According to PBE+D3(BJ), a sheet of InBiPBr (two layers, turned 180°, Bi over Br) (remark: doubtful) has a work function Φ of 4.92 eV.

According to LDA, a sheet of PtS2 (two layers, parallel, S over Pt) has a theoretical smallest valence-to-conduction band gap at the same k-point of 1.360 eV.

According to rev-vdW-DF2, the Hf-Al-Sn compound Hf6AlSn (space group Pm-3) has a mean density of states in a window of roughly ±0.4 eV centred on E_F of 1.058 states/eV per atom.

According to PBEsol, magnesium cadmium zinc telluride (MgCdZn2Te4) (space group P3m1) (1 + 1 superlattice) has a D_calc of 5.272 g cm⁻³, an average nearest-neighbor distance of 2.671 Å, a cell length a of 4.403 Å, a cell length c of 14.60 Å, a mean Cd–neighbor distance (4 nearest neighbors) of 2.769 Å and a mean Mg–neighbor distance (4 nearest neighbors) of 2.757 Å.

According to revPBE, hafnium zirconium tungsten nitride (HfZrW2N4) (space group P-6m2) (1 + 1 superlattice) has a mean density of states in a window of roughly ±0.4 eV centred on E_F of 0.187 states/eV per atom.

At the LDA level, a sheet of VS2 shows a magnetic moment of 0.00 μB/atom.

At the HSE06 level, a sheet of BiSbSeTe2 (two layers, parallel, Te over Te) (remark: doubtful) shows an electron affinity (EA) of 4.22 eV.

According to MS2, ZrWSn2Se4S4 (space group C2/m) (1 + 1 superlattice) (remark: doubtful: it includes the strain energy of another functional's geometry) has a ΔH_f of -0.65 eV per atom.

At the LDA+U level, a sheet of cobalt oxide (CoO2) (two layers, parallel, O over Co) shows a magnetic moment of 0.33 μB/atom.

At the PBE+D3(BJ) level, Hf2S2TeSe (space group P3m1) (2 + 2 superlattice) shows a ΔH_f of -1.38 eV per atom.

According to rev-vdW-DF2, a sheet of GeSb2Se4 (two layers, turned 180°, Se over Ge) (remark: doubtful) has a work function Φ of 5.79 eV.

At the PBE level, nickel platinum silicide (Ni2PtSi) (space group Pmm2) shows a D_calc of 11.53 g cm⁻³, an average nearest-neighbor distance of 2.432 Å, a cell length a of 2.732 Å, a b of 3.382 Å, a cell length c of 5.309 Å and a mean Pt–neighbor distance (10 nearest neighbors) of 2.637 Å.

According to PBE, ZrTiSiGe (space group P21) (2 + 2 superlattice) has a volume per atom of 17.0 A^3/atom.

At the r2SCAN level, titanium zirconium nitride (TiZrN2) (space group P-6m2) shows a mean density of states in a window of roughly ±0.4 eV centred on E_F of 0.294 states/eV per atom.

At the optB88-vdW level, CdHgSe2 (space group P3m1) (1 + 1 superlattice) shows a volume per atom of 29.4 A^3/atom.

According to PBEsol, hafnium titanium tantalum nitride (HfTiTa2N4) (space group P2/m) has a volume per atom of 10.4 A^3/atom.

According to PBEsol, Pt2NiPdGe2Si2 (space group Pm) (2 + 2 superlattice) has a mean density of states in a window of roughly ±0.4 eV centred on E_F of 0.283 states/eV per atom.

According to PET-MAD-S 1.6 (machine-learned potential), Li2Ag3Au3 (space group P-6m2) (1 + 1 superlattice) has an incompressibility of 85 GPa.

At the MACE-MPA-0+D3(BJ) (machine-learned potential) level, KLaHfSnO6 (space group P4mm) (1 + 1 superlattice) shows an incompressibility of 166 GPa.

At the PBE level, hafnium titanium oxide (HfTiO4) (space group I-4m2) (1 + 1 superlattice) shows a D_calc of 6.213 g cm⁻³, an average nearest-neighbor distance of 1.997 Å, a cell length a of 3.911 Å, a cell length c of 10.15 Å, a mean Ti–neighbor distance (6 nearest neighbors) of 1.992 Å and a mean Hf–neighbor distance (6 nearest neighbors) of 2.071 Å. Measurements on HfTiO4 (Pbcn) find a density of 7.21 g/cm³.

At the PBE level, gallium aluminum indium antimonide (Ga2AlInSb4) (space group Pmm2) (1 + 1 superlattice) shows a volume per atom of 31.7 A^3/atom.

At the PBEsol level, AgAlSeS (space group P-4) (2 + 2 superlattice) shows a D_calc of 4.577 g cm⁻³, an average nearest-neighbor distance of 2.375 Å, a cell length a of 5.764 Å, a cell length c of 10.74 Å, a mean Se–neighbor distance (4 nearest neighbors) of 2.498 Å and a mean S–neighbor distance (4 nearest neighbors) of 2.397 Å.

At the r2SCAN+rVV10 level, a sheet of SnSTe shows a mean density of states in a window of roughly ±0.2 eV centred on E_F of 0.295 states/eV per atom.

At the PBE level, the Pt-Au compound PtAu (space group P4/mmm) (1 + 1 superlattice) shows a D_calc of 19.48 g cm⁻³, an average nearest-neighbor distance of 2.840 Å, a cell length a of 2.840 Å, a cell length c of 4.144 Å, a mean Pt–neighbor distance (12 nearest neighbors) of 2.870 Å and a mean Au–neighbor distance (12 nearest neighbors) of 2.870 Å.